[HSE06] Ge dangling bond with three O back-bonds plus an added Br atom near the interface between GeO2 and Ge(001), 3.6 Å into the amorphous GeO2 from interface 2 (remark: one site in one model; shallow levels aren't counted; a lower structure may be missing): Fermi-level-independent charge state within the band gap of Ge = 0.00 e